First-principles data

r2SCANh run on ZnY2SiN4 (#121), fixed ZnY2GeN4 cell finished: theoretical band gap = 1.69 eV